Simulation summary

According to transition-state theory on RPBE//r²SCAN+rVV10, the reaction O-H* + O-SiPh(OMe)2* → (O)2SiPh(OMe)* + MeOH (later ligand exchange; following O-H* + SiPh(OMe)3 → O-SiPh(OMe)2* + MeOH; the grafted Si is bonded to one O of the surface) on amorphous SiO2 with 4.1 OH/nm² (1.45 nm² surface cell) (remark: r2SCAN+rVV10 missed its lab check on barriers; a lower path may exist; may be largely strain; one patch of a glass that a learned potential made) has a log10 of the rate constant of crossing the barrier in s⁻¹ (100 °C) of -11.3, a log10 of the rate constant of crossing the barrier in s⁻¹ (200 °C) of -6.4, a log10 of the rate constant of crossing the barrier in s⁻¹ (300 °C) of -3.1 and a log10 of the rate constant of crossing the barrier in s⁻¹ (400 °C) of -0.9.
At the transition-state theory on r²SCAN+rVV10 level, the reaction SiHCl* → SiH* + Cl* (decomposition of an adsorbed fragment; the group's Cl moves to a surface Ge atom that is three or more bonds from its site) bridging neighbouring atoms of two dimers in one row (Ge and Ge) on Si(001) 2×1 surface with the first layer replaced by Ge, without co-adsorbates (2.36 nm² surface cell) (remark: this method missed its lab check on barriers; a state with two lone dangling bonds may have a lower, spin-polarized form) shows a log10 of the rate constant of crossing the barrier in s⁻¹ (from the start of the path, 400 °C) of 5.4, a log10 of the rate constant of crossing the barrier in s⁻¹ (from the start of the path, 600 °C) of 7.2, a log10 of the rate constant of crossing the barrier in s⁻¹ (from the start of the path, 800 °C) of 8.2 and a log10 of the rate constant of crossing the barrier in s⁻¹ (from the start of the path, 1000 °C) of 9.0.
According to transition-state theory on r²SCAN+rVV10, the reaction SiCl2(g) + Cl* → SiCl3* (insertion in a surface bond) at a surface Si atom that is rebonded to a step on Cl-terminated Si(001)-(2×1) stepped surface whose SB step edges are rebonded (4.73 nm² surface cell) (remark: not checked against measurements) has a log10 of the rate constant of crossing the barrier in s⁻¹ (from the adsorbed state, 800 °C) of 9.8 and a log10 of the rate constant of crossing the barrier in s⁻¹ (from the adsorbed state, 1000 °C) of 10.3.
According to transition-state theory on HSE06-D3(BJ)//r²SCAN+rVV10, the reaction SiH2Cl* + H* → SiH2* + HCl(g) (elimination from an adsorbed fragment; the group's Cl leaves with the other site's H, and its Si atom bonds to that site) at two neighbouring atoms of a step's edge (Si-SiH2Cl and Si-H) on 4H-polytype SiC, (000-1) surface with bilayer steps, remaining dangling bonds terminated by H (2.62 nm² surface cell) (remark: not checked against measurements) has a log10 of the rate constant of crossing the barrier in s⁻¹ (1100 °C) of 4.2, a log10 of the rate constant of crossing the barrier in s⁻¹ (1350 °C) of 5.7 and a log10 of the rate constant of crossing the barrier in s⁻¹ (1600 °C) of 6.7.
According to transition-state theory on HSE06-D3(BJ)//r²SCAN+rVV10, the reaction Br* + H* → HBr(g) (recombinative desorption) at the two atoms of one dimer (Ge-Br and Ge-H) on otherwise H-covered Ge(001) with a (2×1) reconstruction (2.56 nm² surface cell) (remark: r2SCAN+rVV10 missed its lab check on barriers; the products lie above the transition state; the saddle may be that of another motion) has a log10 of the rate constant of crossing the barrier in s⁻¹ (300 °C) of -2.7, a log10 of the rate constant of crossing the barrier in s⁻¹ (400 °C) of -0.2 and a log10 of the rate constant of crossing the barrier in s⁻¹ (500 °C) of 1.7.